With LDA, we obtain for a neutral vacancy on the Ba sublattice (V_Ba) in WZnSrBaO6 (F-43m) (40-atom supercell, referenced to the pure elements) (remark: doubtful: it includes the strain energy of another functional's geometry) a formation energy E_f of 9.8 eV. With HSEsol, we obtain for Hf7Zr3 (Immm) a DOS near E_F (about ±0.2 eV) of 0.868 states/eV per atom. Calculations on a neutral N interstitial in Rh3Pt (Pm-3m) (32-atom cell) with r2SCAN+SOC yield a DOS near E_F (about ±0.4 eV) of 1.383 states/eV per atom. With r2SCAN+SOC, we obtain for substitutional Y on the Sr site (Y_Sr) in Sr2TiAlO6 (strontium titanium aluminum oxide) (Fm-3m) (substitution level 1/8) a DOS near E_F (about ±0.4 eV) of 0.379 states/eV per atom. With mBEEF, we obtain for a neutral vacancy on the Al sublattice (V_Al) (12-fold site) in In6Al7 intermetallic (R-3m) (supercell of 26 atoms, under aluminum-rich conditions) (remark: doubtful: it includes the strain energy of another functional's geometry) a formation energy E_f of 0.2 eV. Calculations on a (11-20)-oriented surface of NiAl intermetallic (P3m1) (4.1-Å-thick slab) with MACE-MPA-0 (machine-learned potential) yield a γ_surf of 1.6 J/m2. Calculations on Mo4Cr (I4/m) with PBEsol yield a DOS near E_F (about ±0.4 eV) of 0.733 states/eV per atom. With SOGGA, we obtain for a (100)-oriented surface of Ir2Co intermetallic (C2/m) (18.6-Å-thick slab) (remark: doubtful: it includes the strain energy of another functional's geometry) a γ_surf of 3.5 J/m2. Calculations on a (110)-oriented surface of Ti4AgAl5 intermetallic (P4/mmm) (8.0-Å-thick slab) with EAM (force field) yield a γ_surf of 1.1 J/m2. Calculations on the (100) surface of LaPd5Al2 (I4/mmm) (6.2 Å film) with HSE06 (remark: doubtful) yield a DOS near E_F (about ±0.2 eV) of 0.281 states/eV per atom. Calculations on HgCu2SiS2Se2 (Fmm2) with PBEsol yield a m_e* of 0.10 m_e. With HSE06, we obtain for substitutional Y on the La site (Y_La) (site 4 of 4) in Ba3La4O9 (barium lanthanum oxide) (R3) (substitution level 1/8) a theoretical largest energy gap near the Fermi level of 4.431 eV and a theoretical energy gap between occupied and unoccupied states of 4.431 eV.